First-principles data

HfO2 (Pbcn), -0.75% uniaxial strain along [001] by DD-RSH-CAM → theoretical smallest direct gap 7.577 eV; vs experimental value: unstrained HfO2 (phase not stated): smallest direct gap = 5.9 eV